At the DFT (r2SCAN) level, PSr (space group Immm) (lattice parameters set to SrAs values) shows a lowest zone-centre optic mode frequency (negative when imaginary) of 104.8 cm^-1.

According to revTPSS, Al₄BSb₅ (space group R3m) has a DOS within ~0.2 eV of EF of 0.034 states/eV per atom.

According to hybrid DFT (HSE06), CsRb₃Se₂ (space group P4̄m2) has a crystallographic density Dx of 3.331 g/cm^3, a mean NN distance of 3.528 Å, a unit-cell parameter a of 5.778 Å, a c-axis length of 8.172 Å and a ⟨dNN⟩ (Se site, 8-fold coordination) of 3.539 Å.

At the DFT (r2SCAN) level, Al₂Co₂Si (space group P3̄m1) (under uniaxial strain of -1% in the [0001] direction) (remark: without LO-TO splitting) shows a highest Γ-point phonon frequency of 411 cm^-1.

At the WC level, Zr3Pt4Sb4 (space group I-42m) shows a calculated minimum direct band gap of 1.473 eV.

At the BLYP level, Sn5Te (space group C2/m) (remark: doubtful: it includes the strain energy of another functional's geometry) shows a formation energy per atom of 0.30 eV/atom.

At the DFT (LDA) level, AgAuCaSr (space group Amm2) shows a DOS within ~0.2 eV of EF of 0.577 states/eV per atom and an avg. Fermi velocity vF of 4.858 10⁵ m/s.

At the PET-OMat-S (machine-learned potential) level, GaMgPd₂ (space group P4/mmm) shows a cell volume per atom of 15.4 A^3/atom.

At the DFT (r2SCAN) level, AsBa₂LaO₆ (space group Fm3̄m) shows a cell volume per atom of 14.9 A^3/atom.

At the B1WC level, BaSr2Ca2Te5 (space group C2/m) (remark: doubtful: it includes the strain energy of another functional's geometry) shows a ΔH_mix relative to BaCa₄Te₅ (C2/m) and BaSr₄Te₅ (C2/m) of 6.412 meV/atom.

According to SevenNet-l3i5 (machine-learned potential), In₄Sc₃Y (space group I4/mmm) has a lowest zone-centre optic mode frequency (negative when imaginary) of -25.51 cm^-1.

According to evGW@r2SCAN, Au₄BrClCs₆ (space group I4/mmm) has a calculated energy band gap of 3.48 eV.

At the DFT (r2SCAN) level, S₅SeTi₂Zr (space group Cm) shows a calculated energy band gap of 0.24 eV.

According to mBEEF, dihafnium sulfide (space group P6₃/mmc) ((101̄0) in-plane biaxial strain of -1.2%) has a calculated energy band gap of 0.00 eV.

According to HSE12, CsKBr2 (space group R-3m) (at 3 GPa) (remark: without LO-TO splitting) has a highest Γ-point phonon frequency of 147 cm^-1.

According to optB88-vdW, LaSn₂ (space group Fd3̄m) has a cell volume per atom of 29.9 A^3/atom.

According to LDA (VWN), SSc₄ (space group R3̄m) (under 0.5 GPa) has a calculated energy band gap of 0.00 eV.

According to r2SCAN+D3(BJ), HfPtSe₆Sn (space group R3) (under 3 GPa) (remark: without LO-TO splitting) has a highest Γ-point phonon frequency of 235 cm^-1.

According to PET-OMat-S (machine-learned potential), Ag2CdSiS4 (space group Pmn21) has a G_VRH of 17.43 GPa, a Young's modulus (Voigt–Reuss–Hill average) of 47.24 GPa, a VRH Poisson's ratio of 0.355, a longitudinal wave velocity of the polycrystalline aggregate of 4.196 km/s, an isotropic aggregate VS of 1.987 km/s and a Debye temperature derived from elastic moduli of 234.8 K.

According to DFT-PBEsol, AlIrW₆ (space group Pm3̄) has a formation energy per atom of -0.06 eV/atom.

At the DFT-PBEsol level, Zr2Pt2S2Te3Se3 (space group Cm) (remark: doubtful: it includes the strain energy of another functional's geometry) shows a formation energy per atom of -0.74 eV/atom.

According to vdW-DF3-opt1, C₅H₃ClN₂O₂ (space group P1) (under 2 GPa) has a calculated energy band gap of 2.21 eV.

At the DFT-PBEsol level, Al₉NbTaTi (space group Fmm2) shows a formation energy per atom of -0.39 eV/atom.

According to DFT-PBEsol, Ca₂Co₃Cu₃La₃Li (space group C2) has a cell volume per atom of 20.6 A^3/atom.

At the LDA (VWN) level, AgGa (space group R3̄m) shows a DOS within ~0.2 eV of EF of 0.343 states/eV per atom, an avg. Fermi velocity vF of 10.80 10⁵ m/s, a direction-averaged ωp of 9.243 eV, a free-carrier plasma energy in the ab plane of 9.816 eV, an intraband plasma energy for polarisation parallel to the c axis of 7.977 eV and a bulk resistivity × MFP, directional mean of 7.335 10⁻¹⁶ Ω m².

At the BEEF-vdW level, LuMgNO (space group Pmma) (remark: without LO-TO splitting) shows a highest Γ-point phonon frequency of 533 cm^-1.

According to DFT (r2SCAN), Mg₆S₃Se₂Te (space group P1) has a calculated minimum direct band gap of 3.191 eV.

According to rev-vdW-DF2, 3R-moly disulfide (space group R3m) (under 1 GPa) has a unit-cell parameter a of 3.163 Å, a c-axis length of 18.13 Å, a crystallographic density Dx of 5.077 g/cm^3, a mean NN distance of 2.406 Å, a shortest Mo–X distance (X in the first shell) of 2.406 Å and a longest Mo–neighbour distance in the first coordination sphere of 2.407 Å. In the lab, MoS2 (3R, R3m) at ambient pressure shows a density of 5.0098 g/cm³ (single crystal). In the lab, MoS2 (rhombohedral, R3m) at ambient pressure shows a = 3.16, c = 18.45 Å.

According to vdW-DF3-opt1, N₃Ti₂Zr (space group P4/mmm) has a DOS within ~0.4 eV of EF of 0.408 states/eV per atom.

At the DFT (r2SCAN) level, AgLaScY (space group P4mm) (remark: doubtful: it relaxed to a cell whose proportions differ from the given one's by over 8%) shows a formation energy per atom of -0.10 eV/atom.

At the PET-OMat-S (machine-learned potential) level, Ni₃Y₂Zn (space group R3̄m) (remark: without LO-TO splitting) shows a highest Γ-point phonon frequency of 251 cm^-1.

At the DFT-PBEsol level, Al₂GaInN₄ (space group I4̄2m) ((001) in-plane biaxial strain of -1.2%) shows a calculated minimum direct band gap of 1.893 eV.